ωB97M-V/SMD//B3LYP-D4 gives Sc–O bond cleavage in Sc(OH)F(H₂O)-OSc(OH)₂(H₂O) (a cluster model of Sc₂O₃) by OH⁻ in aqueous solution (3 further explicit waters, etchant at 1 mol/L, hydrolysis) (remark: this method missed its lab check; the change with temperature is unreliable; the metal has fewer neighbors than in many solids, so may react far more easily than its film; the metal may hold too few waters; ωB97M-V's barriers on metals are below measured ones; forms with a further bridge, which can be much lower, were left out) a Gibbs free energy barrier at 80 °C (largest rise from the reactants or any preceding minimum) of 48.1 kJ mol⁻¹ and a decadic logarithm of the Eyring–Polanyi rate per bond in s⁻¹ at 80 °C with etchant at 1 mol dm⁻³ of 5.8. r2SCAN gives an In atom (bonded to 5 O; 3.20 Å from the defect) at interstitial H (charge -1; as a hydroxyl; nearest metals In at 2.4 Å, In at 2.5 Å, Ga at 2.6 Å, Zn at 2.7 Å and Zn at 2.8 Å) in amorphous In-Ga-Zn-O (In:Ga:Zn = 3:1:2) (remark: such values missed their lab check, which had only other elements; a learned potential made the glass; metals trap two of the electrons, and in HSE06 such forms are almost never as stable as charge +1) a nuclear quadrupole interaction constant C_Q(¹¹⁵In) of -175 MHz and an asymmetry parameter η of the electric field gradient tensor of 0.81. r2SCAN gives the P impurity in a Σ3 [11̄0](112) symmetric tilt boundary of FCC Rh (interstitial, 5.65 solute atoms per nm²) a closest P-Rh approach of 2.23 Å, a nearest-neighbor P-P distance (shortest) of 2.69 Å, a QTAIM (Bader) atomic charge of the P solute of 0.20 e and a grain boundary expansion relative to the clean boundary, measured along the boundary normal of 0.57 Å. PBEsol on HSE06 geometries gives a Wᵢ center in diamond cubic elemental silicon (charge +1, spin 1/2, about C3v symmetry, nucleus: Si with 4 Si at 2.35 to 2.36 Å, 4.53 Å from the atom with the most spin, mean of 3 alike) (remark: sensitive to the k-mesh) a local spin population from Voronoi analysis of 0.004 electrons. scalar-relativistic MP2 predicts that an isolated neutral Fe–Y atom pair (lowest electronic state found, head-on collision, by centre-of-mass energy) (remark: not checked against measurements; less sure, as one determinant describes the pair poorly; far from CCSD(T), as second order isn't enough) has a minimum interatomic separation R_min in a collision at 3 eV of 1.444 Å and a minimum interatomic separation R_min in a collision at 10 eV of 1.342 Å. r2SCAN+rVV10 predicts that monoclinic (P21/c) ZrO₂ with Nb on 3.12% of cation sites and N on 1.56% of anion sites (stress-free, one quasi-random Zr31NbO63N cell) has a ⟨ε^S⟩, static relative permittivity of 20.3, a lowest principal static dielectric constant at constant strain of 16.3, a median principal value of the static relative permittivity tensor, constant strain of 21.6 and a largest principal static dielectric constant at fixed strain of 23.1. LDA predicts that Mg-doped tetragonal (P42/nmc) HfO₂ with Mg on 3.12% of cation sites and compensating vacancies on 1.56% of O sites (clamped to the polar phase's (111) plane at +3% biaxial strain, in its own lowest orientation, one quasi-random Hf31MgO63 cell) (remark: not checked against measurements; the tetragonal cell is distorted, and is tetragonal only on average) has an orientationally averaged ε∞ of 5.01. B2GP-PLYP-D3(BJ)//ωB97X-D3(BJ) gives the gas-phase dissociation Sn(SMe)4 → Sn(SMe)3 + SMe (remark: not checked against measurements) a bond dissociation energy D_0 of 2.80 eV. LAK ΔSCF on r2SCAN geometries predicts that an O atom (bonded to 2 Hf at 1.97 Å with an angle of 157°; 3.2 Å from the defect's centre; 4.5 Å into the amorphous HfO2 from the electrode's outer plane) at Al on Hf's site (2.4 Å into the amorphous HfO2 from the electrode's outer plane) in a stack of a-HfO₂/a-SiO₂ MIM structure (TiN(001) electrodes, added O dose of 1.7 × 10¹⁴ atoms/cm²) (remark: atoms' shifts narrowly missed their lab check; one small model of the interface; includes a wider rearrangement of the stack; the shift's zero is unsure by a few tenths of an eV) has an O 1s CLS vs. the mean BE 3–5.5 Å from the metal in defect-free a-HfO₂ of -1.12 eV. HSE06 on r2SCAN geometries gives an O atom (bonded to 2 In and 1 Ga; 3.35 Å from the defect) at an O vacancy holding one H (charge +1; as H on metal; the missing O was bonded to 1 In and 2 Ga; nearest metals Ga at 1.7 Å, In at 2.2 Å, Ga at 2.5 Å, Zn at 3.0 Å and Ga at 3.5 Å) in InGaZnO₄ (amorphous, low density, 5.53 g/cm³) (remark: such values missed their lab check; a learned potential made the glass) a nuclear quadrupole coupling constant C_Q of ¹⁷O of 4.74 MHz. r2SCAN gives an O atom (bonded to 3 In and 1 Zn; 2.89 Å from the defect) at an O vacancy holding two H (charge 0; as two H on metals; the missing O was bonded to 2 In and 2 Zn; nearest metals In at 2.2 Å, In at 2.2 Å, Zn at 2.6 Å, Zn at 3.1 Å and In at 3.7 Å) in amorphous In-Ga-Zn oxide (In:Ga:Zn = 2:1:2) (remark: such values missed their lab check; a learned potential made the glass) a nuclear quadrupole coupling constant C_Q of ¹⁷O of -3.37 MHz and an asymmetry parameter η of the electric field gradient tensor of 0.74. ωB97M-V//r2SCAN+rVV10 gives the reaction [C4H4N]* + Hf(NMe2)4 → NMe2* + [C4H4N]Hf(NMe2)3 (Hf(NMe2)4 = tetrakis(dimethylamido)hafnium) at a full inhibitor layer of pyrrole (bound by pyrrole + OH* → C4H4N* + H2O; 3.3 per nm²) on amorphous HfO₂ surface bearing 6.7 OH groups per nm² (1.19 nm² cell) (remark: not checked against measurements; from a constrained structure, not a true saddle; one patch of a glass that a learned potential made; the constraint may raise the top) a transition-state level, with the zero of energy at the separated reactants of 0.13 eV and an activation barrier from the adsorbed state of 1.26 eV. r2SCAN+rVV10 predicts that one H2 molecule on free-standing monolayer h-BN with a single B vacancy (dissociated and chemisorbed) (remark: one such state, which may not be the lowest) has a total magnetic moment of 1 μ_B. transition-state theory on HSE06-D3(BJ)//r2SCAN+rVV10 predicts that the reaction C6H6N* + H2 → aniline + H* at a full inhibitor layer of aniline (bound by aniline + OH* → C6H6N* + H2O; 4.5 per nm²) on amorphous Al₂O₃ surface bearing 7.2 OH groups per nm² (1.11 nm² cell, gas at 10 Pa) (remark: r2SCAN+rVV10 missed its lab check on layers' densities and losses; one patch of a glass that a learned potential made; the loss may only thin the layer; the slab has a lower form) has a log10(r_net / s⁻¹) per site at 150 °C, competing reactions neglected of -18.0, a log10(r_net / s⁻¹) per site at 250 °C, competing reactions neglected of -14.0, a log10(r_net / s⁻¹) per site at 350 °C, competing reactions neglected of -11.3 and a log10(r_net / s⁻¹) per site at 450 °C, competing reactions neglected of -9.4. r2SCAN predicts that Ti_ad on Si/Ti-terminated C49-TiSi₂(001) (ideal cut) (remark: this method missed its lab check on pure metals' adatoms; its lowest form is Ti on Si's site plus Si adatom; uses lower magnetic states in which it wasn't relaxed; this ideal face wouldn't be stable in equilibrium) has a hopping barrier along [100] of 1.34 eV, a diffusion activation energy Q = E_f + Em along [100], stoichiometric crystal at 300 °C of 2.94 eV and a TS energy along [100] relative to the unreconstructed defect of 0.77 eV. rev-vdW-DF2 predicts that the decomposition of surface-bound POF₃ to surface-bound PF₂O and fluorine adatom on Mo(110) has a r(P···F) of the scissile bond in the transition structure of 1.96 Å, an abs(ν_imag) at the TS, rigid slab of 86 1/cm, a Bader charge on the adsorbate in the transition state (net) of -1.33 e and a ZPE correction to the forward barrier of -0.01 eV. HSE06 gives Cr on Si's site in alpha-quartz SiO2 (P3221) (charge -2, spin 2, about C2 symmetry, nucleus: Si with 4 O at 1.56 to 1.65 Å, 3.11 Å from the atom with the most spin, mean of 2 alike) (remark: the isotropic part lacks core polarization) a smallest-magnitude principal value of the ²⁹Si hyperfine tensor of -0.13 MHz, an intermediate-magnitude principal value of the ²⁹Si hyperfine tensor of 0.17 MHz and a largest-magnitude principal component of A(²⁹Si) of -1.58 MHz. HSE06 on r2SCAN+rVV10 geometries gives a freestanding (001)-oriented monoclinic ZrO₂ (P21/c) thin film with a thickness of 6 cation layers (at +3% biaxial strain, bare) (remark: this method missed its lab check; the k-mesh can miss a band edge) an IP (bulk VBM, average of both sides) of 8.09 eV. ωB97X-D3(BJ) predicts that the protolytic elimination of HCl from TaCl₅ + H₂O₂ to form Ta(OOH)Cl₄ in the gas phase has a ΔS of reaction at 1 bar and 298 K of -11.4 J/(mol K) and a zero-point energy difference (products minus reactants) of -8.0 kJ mol⁻¹. CCSD(T)//ωB97X-D3(BJ) predicts that gaseous InMe2(nPr) (name: dimethyl(propyl)indium) (remark: not checked against measurements) has a vertical ionization energy of 8.63 eV, an adiabatic ionisation energy of 7.63 eV, an adiabatic EA of 0.31 eV and a vertical detachment energy of the anion of 1.00 eV. LDA gives an α-In2Se3-type monolayer of In2S3 in its polar form (the polar form is taken with its fourfold metal below and sixfold above, in an applied vertical field D/ε0, positive upward, atoms held fixed, steps are vacuum above minus below, without the applied field's own drop) (remark: not checked against measurements) an electrostatic potential difference at 2 V/nm (above minus below, excluding the applied field's own drop) of 28.5 mV. transition-state theory on ωB97M-V//r2SCAN+rVV10 gives the reaction N-H* + Ru(C6H6)(chd) → N-Ru(chd)(C6H6·H)* (Ru(C6H6)(chd) = (benzene)(1,3-cyclohexadiene)ruthenium) on (3 NH₂ + 1 NH₃) per 4 top Al atoms on AlN(0001) (1.00 nm² cell, gas at 10 Pa) (remark: r2SCAN+rVV10 missed its lab check on sticking probabilities; a higher saddle may lie on the way; a lower path may exist; the polar slab has an unscreened field; with estimated vibrations) a decadic logarithm of the rate coefficient in s⁻¹ for reaction out of the adsorbed state at 250 °C of -24.4. RPBE on rescaled r2SCAN geometries predicts that O bound to a monovacancy in vanadium metal (V) (#229) (O next to 5 V, including the vacancy's formation, O taken from O2 gas) (remark: not checked against measurements; run without spin, though r2SCAN would give the crystal moments) has an E_sol (no ZPE) of -1.93 eV and a ΔE_sol (with r2SCAN ZPE correction) of -1.88 eV. r2SCAN+rVV10 predicts that initially bare Al(110), after adsorbing 17.8 F per nm² (0.90 nm² cell) (remark: a rebuilt layer, which a real surface needn't reach; from a provisional projection) has a back-bond strength as mean ICOHP before modification, Al–Al bonds that stay intact at surface Al bonding to 2 added F of -2.33 eV and a back-bond strength as mean ICOHP after modification, intact Al–Al bonds of surface Al bonded to 2 added F of -3.03 eV. vdW-DF2 gives TMSCl adsorbed on the clean Ru(0001) surface (coverage 0.99 per nm², intact) (remark: at best metastable, as a reacted form is lower in r2SCAN+rVV10) a shortest adsorbate–surface Cl–Ru distance of 2.86 Å. HSE06 + Boltzmann transport with a constant mean free path gives N1 Re3 (#187) (r2SCAN structure) (remark: the same calculation in r2SCAN missed its lab check) a normal Hall coefficient at 295 K (low field along a, negative for n-type conduction) of 0.145 ×10⁻¹⁰ m³/C, a low-field ordinary Hall coefficient RH at 295 K for B ∥ c of -1.98 ×10⁻¹⁰ m³/C and an ordinary Hall effect (OHE) coefficient averaged over orientations at 295 K (weak field, negative for electrons) of -0.563 ×10⁻¹⁰ m³/C. r2SCAN predicts that an Ir atom occupying an Cu site in amorphous Cu₅₀Ta₅₀ (mean over sites) (remark: this method missed its lab check; a learned potential made the glass; only 2 sites gave a value; sites were chosen for an easy hop of the host's atom) has a Q − Q_self for the vacancy hop, with Cu as the self-diffusing atom (barrier difference less binding) of 0.14 eV. rev-vdW-DF2//r2SCAN+rVV10 gives the reaction O-H* + MoOCl4 → O-MoOCl3* + HCl on 4H-SiC(0001), with one OH on each top Si atom (0.98 nm² cell) (remark: r2SCAN+rVV10 missed its lab check on barriers; a higher saddle may lie on the way; an electron probably moves on adsorption; on the hexagonally stacked one of this polytype's two terraces) an activation barrier from the adsorbed state of 1.19 eV. LDA gives polar orthorhombic (Pca21) ZrO₂ with Sr on 3.12% of the cation sites and compensating vacancies on 1.56% of the O sites ((111) film at +1% biaxial strain, one quasi-random Zr31SrO63 cell, uniform polarization reversal with oxygen crossing the cation planes, through Pbcm) (remark: the same calculation in r2SCAN+rVV10 missed its lab check; real films switch at far lower fields) a forward intrinsic coercive field (maximum-slope estimate from the switching path) of 17.8 MV/cm and an intrinsic switching field from the maximum slope of the energy path, backward of 15.5 MV/cm. r2SCAN+rVV10 predicts that a metal-ferroelectric-metal stack of (001)-oriented P4mm BaTiO₃ and Pd(001) electrodes at zero bias (16 cation planes thick, ending in TiO2 below and BaO above, fcc Pd strained to fit the film, abrupt single-domain model, polarized toward the top interface, reached by spontaneous reversal from the opposite polarity, planes counted from the interface that the polarization points away from) (remark: not checked against measurements) has an avg. cation Bader charge, cation plane no. 13 of 2.28 e, an avg. cation Bader charge, cation plane no. 14 of 1.57 e, an avg. cation Bader charge, cation plane no. 15 of 2.27 e and an avg. cation Bader charge, cation plane no. 16 of 1.51 e. HSE06 gives B-doped monoclinic ZrO₂ (P21/c) with B on 6.25% of cation sites and charge-compensating vacancies on 1.56% of O sites (stress-free, one quasi-random Zr30B2O63 cell) (remark: not checked against measurements) a theoretical energy band gap (counting any defect levels) of 5.33 eV. r2SCAN predicts that an O atom (bonded to 1 In, 1 Ga and 1 Zn at 1.92 to 2.08 Å) in amorphous In-Ga-Zn oxide (In:Ga:Zn = 2:1:1) (defect-free, quenched sample 3) (remark: such values missed their lab check; a learned potential made the glass) has a nuclear quadrupole coupling constant C_Q of ¹⁷O of 4.43 MHz and an asymmetry parameter η of the electric field gradient tensor of 0.19.